Calculated properties

[optB88-vdW//rev-vdW-DF2] the reaction Ru(chd)(CO)3* → Ru(chd)(CO)2* + CO* on Ru/Si-terminated CsCl-type RuSi(110) precovered with 12.9 Si per nm², 1.7 nm² cell, chd: 1,3-cyclohexadiene (remark: the same calculation in rev-vdW-DF2 missed its lab check on clean surfaces' barriers; the clean surface's value is doubtful; it binds differently on the clean surface): energy of the transition state less that on the clean surface, both relative to the gas = 0.66 eV
[a collision-limit estimate on CCSD(T)//PBE0-D3(BJ)] the gas-phase reaction Bi(OH)3 → Bi(OH)2 + OH (remark: not checked against measurements): log10 of an upper bound on the high-pressure rate constant in s⁻¹ (200 °C) = -18.1, log10 of an upper bound on the high-pressure rate constant in s⁻¹ (300 °C) = -11.7, log10 of an upper bound on the high-pressure rate constant in s⁻¹ (400 °C) = -7.3
[PBEsol] amorphous phase of Al₂Lu, liquid-quenched (remark: a learned potential made the glass): density of states at the Fermi level = 0.55 states/(eV atom), energy above the Fd-3m crystal = 0.229 eV/atom
[transition-state theory on r2SCAN+rVV10] amorphous TiO₂ with 4.1×10¹⁴ OH/cm², reaction [C2H3O2]* + Ru(tmm)(CO)3 → [C2H3O2]Ru(tmm)(CO)2* + CO (Ru(tmm)(CO)3 = tricarbonyl(trimethylenemethane)ruthenium) at a full inhibitor layer of acetic acid (bound by AcOH + OH* → C2H3O2* + H2O; 4.1 per nm²), 1.46 nm² periodic slab, gas held at 10 Pa (remark: not checked against measurements; an unconfirmed saddle; one patch of a glass that a learned potential made; with estimated vibrations): log10 of the prefactor of the reaction from the adsorbed state in s⁻¹ (250 °C) = 12.7, log10 of the rate constant of the reaction from the adsorbed state in s⁻¹ (250 °C) = -5.8
[rev-vdW-DF2//r2SCAN+rVV10] fluorinated β-Ga₂O₃ (010) surface with an F coverage of 11.6 nm⁻², reaction Ga* + 3 F* + 3 HNMe2(g) → Ga vacancy + Ga(NMe2)3(g) + 3 HF(g) at a top Ga atom (originally bonded to 3 F and 2 O), surface area of 1.37 nm² per cell (remark: r2SCAN+rVV10 missed its lab check on which materials etch; the surface is metastable, as it has a lower form): overall reaction energy per atom removed = 5.36 eV
[rev-vdW-DF2] SiH₃N(CH₃)₂ adsorbed on Si-terminated t-WSi₂(112): shortest bond from adsorbate N to surface Si = 2.01 Å, longest C-N bond length within the adsorbate = 1.50 Å, N-Si bond length within the adsorbate = 1.84 Å, longest Si-H bond length within the adsorbate = 1.50 Å
[DD-r2SCAN] alpha-Al₂O₃, point defect P_Al, charge-state-specific ground-state geometry (remark: not checked against measurements): lowest principal value of the elastic dipole (positive if it expands the crystal) (charge +2, Fermi level at the valence band top) = -10.2 eV, middle principal value of the elastic dipole (positive if it expands the crystal) (charge +2, Fermi level at the valence band top) = -10.2 eV, highest principal value of the elastic dipole (positive if it expands the crystal) (charge +2, Fermi level at the valence band top) = 7.7 eV
[r2SCAN on r2SCAN+rVV10 geometries] O-terminated TiN(111) (1 ML of O on the sites of the next N layer, with H on one third of the O atoms), C atom (in C4H12N, which has no bond to the surface; bonded to 3 H and C) of reacted BuNH2 (turned into C4H12N (with H from the slab, with no bond to the surface)), coverage 1.08 × 10¹⁴ cm⁻² (remark: an idealized termination; other products may be lower): Bader charge of C (ground state) = -0.01 e
[r2SCAN+rVV10 with HSE06 band edges] alpha-OSn (P4/nmm), vanadium-on-tin substitution, μi = μi(pure element) for every species (remark: an unsure finite-size correction; not checked against measurements): formation energy with Fermi level in mid gap = -0.60 eV, most stable charge with Fermi level in mid gap = 1 e
[HSE06 on r2SCAN+rVV10 geometries] unsupported (001) nanosheet comprising 6 cationic layers of orthorhombic Pca21-Hf₀.₅Zr₀.₅O₂, polar axis c, Hf and Zr in alternate planes, at -3% biaxial strain, with 1 × (OH⁻ added on the positive face and H⁺ added on the negative face) per 25 Å² cell (remark: not checked against measurements): surface energy (mean of both faces, relative to the equally strained crystal and free H2O at 0 K) = 1.2 J/m², energy relative to the bulk monoclinic (P21/c) phase without strain and free H2O at 0 K = 475.6 meV per cation, energy of the equally strained crystal that it was cut from relative to the bulk monoclinic (P21/c) phase without strain = 161.2 meV per cation
[B2GP-PLYP-D3(BJ)//ωB97X-D3(BJ)] cleavage of the SnBr₂–I bond in gas-phase SnBr₂I (remark: not checked against measurements): bond dissociation energy at 0 K = 0.87 eV
[optB88-vdW//rev-vdW-DF2] reaction Al(acac)(CH3)* → Al(acac)* + CH3* on Rh(211), acac: acetylacetonate (remark: this method puts whole depositions too far uphill): reaction energy (each species adsorbed separately) = -0.41 eV
[HSE06 on r2SCAN geometries] amorphous InGaZnO4, O atom (bonded to 3 In and 1 Zn; 2.73 Å from the defect) at an O vacancy (charge 0; the missing O was bonded to 3 In; nearest metals In at 1.7 Å, In at 1.8 Å, In at 2.1 Å, Zn at 3.1 Å and In at 3.2 Å) (remark: such values missed their lab check; a learned potential made the glass): quadrupole coupling C_Q of ¹⁷O = -2.28 MHz
[r2SCAN+rVV10] fluorosilicate glass (SiOF) with 7% F (modelled as Si36F8O68), reaction Si-F + HCl → Si-Cl + HF of one molecule with one Si-F bond, at one 1.58 Å bond picked for a low transition state, with the attacked Si bonded to F at 1.58, O at 1.61, O at 1.61 and O at 1.61 Å, and the leaving F to 1 Si (remark: not checked against measurements; the glass is a bond-switching model): energy of the molecule beside the bond before it reacts (relative to the free gas and the empty glass) = -0.41 eV
[binary-encounter-Bethe (BEB) theory on Hartree-Fock orbitals with an ωB97M-V threshold] gaseous IrCp(CO)2, name: dicarbonyl(cyclopentadienyl)iridium (remark: not checked against measurements; Hartree-Fock's electronic state may differ from DFT's): total electron-impact ionization cross section at 50 eV = 18.9 Å², total electron-impact ionization cross section at 70 eV = 20.5 Å², total electron-impact ionization cross section at 100 eV = 20.4 Å², total electron-impact ionization cross section at 200 eV = 16.7 Å², total electron-impact ionization cross section at 500 eV = 10.1 Å², total electron-impact ionization cross section at 1000 eV = 6.21 Å²
[PBE0-D3(BJ)//ωB97X-D3(BJ)] the gas-phase ion-pair formation e⁻ + SnCl2(OH) → SnCl(OH)⁺ + Cl⁻ + e⁻ (remark: not checked against measurements): thermochemical threshold energy at 0 K = 7.99 eV
[ωB97M-V//PBE0-D3(BJ)] gaseous WCl5(py), py: pyridine: ground-state spin multiplicity = 2
[HSE06] zincblende GeSi (F4̄3m), C_Si–Hᵢ center, atomically ordered alloy, global-minimum geometry for each charge state q (remark: not checked against measurements): change in formation energy at a hydrostatic volume change of -1.5% (charge 0) = -64 meV, change in formation energy at a hydrostatic volume change of +1.5% (charge 0) = 59 meV, change in formation energy at -2% biaxial strain in the (001) plane in the most favourable orientation (charge 0) = -132 meV, change in formation energy at +2% biaxial strain in the (001) plane in the most favourable orientation (charge 0) = 84 meV, change in formation energy at -1% strain under uniaxial stress along [110] in the most favourable orientation (charge 0) = -79 meV, change in formation energy at +1% strain under uniaxial stress along [110] in the most favourable orientation (charge 0) = -32 meV
[ωB97X-D3(BJ)] gaseous Ir(allyl)(CO)2, name: (allyl)dicarbonyliridium: Hirshfeld charge on the Ir atom = 0.00 e, Hirshfeld charge on the allyl ligand = 0.02 e, Hirshfeld charge on each carbonyl ligand = -0.01 e
[r2SCAN molecular dynamics] bare Si(111), with adatoms and rest atoms (2×2), recoil ejection of Si from the surface, kick along the outward normal to the Si atom, which has 3 Si-Si bonds to the surface and lies 0.70 Å below the highest atom, 1.54 nm² cell at 0 K, one trajectory after a recoil of 7.681 eV: gain in potential energy (at 7.55 fs) = 0.88 eV, gain in potential energy (at 16 fs) = 2.78 eV, gain in potential energy (at 24.59 fs) = 4.37 eV, gain in potential energy (at 38.27 fs) = 5.72 eV, gain in potential energy (at 57.26 fs) = 6.59 eV, gain in potential energy (at 80.94 fs) = 6.88 eV
[r2SCAN+rVV10] amorphous Ta₂O₅ with 4.7×10¹⁴ OH/cm², reaction [C4H9O3P]H* + HfCl4 → [C4H9O3P]HfCl3* + HCl at a full inhibitor layer of butylphosphonic acid (bound by BuPO3H2 + OH* → PC4H10O3* + H2O; 4.7 per nm²), A = 1.27 nm² per cell (remark: not checked against measurements; one patch of a glass that a learned potential made; the slab has a lower form): transition-state energy (relative to the separated reactants) = 0.33 eV, activation barrier (from the adsorbed state) = 0.83 eV, reaction energy (from the separated reactants to the separated products) = -0.12 eV
[rev-vdW-DF2] reaction Al(iPr-amd)Cl* → AlCl* + iPr-amd* on Al/Co-terminated CoAl(110), iPr-amd: N,N'-diisopropylacetamidinate: Al-N distance in the transition state (breaking bond) = 2.63 Å, magnitude of the transition state's imaginary frequency (rigid slab) = 147 cm-1, net Bader charge on the adsorbate in the transition state = 0.00 e, zero-point correction to the forward barrier = -0.04 eV
[r2SCAN+rVV10] O-covered Ge(100) at 1.6 O atoms/nm², starting from the clean p(2×2) buckled-dimer surface, surface area of 1.28 nm² per cell (remark: a rebuilt layer, which a real surface needn't reach; from a provisional projection): mean O-Ge ICOHP (added O bonded to 3 Ge, with at least one of those over 0.6 Å above it) = -5.05 eV, mean O-Ge bond order ICOBI (added O bonded to 3 Ge, with at least one of those over 0.6 Å above it) = 0.57
[transition-state theory on ωB97M-V//r2SCAN+rVV10] amorphous SiO₂ with 4.1×10¹⁴ OH/cm², reaction O-H* + Zr(NMe2)4 → O-Zr(NMe2)3* + HNMe2 (Zr(NMe2)4 = tetrakis(dimethylamido)zirconium) at a full inhibitor layer of bis(dimethylamino)dimethylsilane (bound by SiMe2(NMe2)2 + H* → SiC4H12N* + C2H7N; 2.1 per nm²), less one molecule per cell,, 1.45 nm² periodic slab, gas held at 10 Pa (remark: not checked against measurements; an upper limit; one patch of a glass that a learned potential made; the reference layer relaxed to a lower form; the slab has a lower form; with estimated vibrations): log10 of the net rate per site in s⁻¹, ignoring competing reactions (150 °C) = 4.2, log10 of the net rate per site in s⁻¹, ignoring competing reactions (250 °C) = 4.1, log10 of the net rate per site in s⁻¹, ignoring competing reactions (350 °C) = 4.1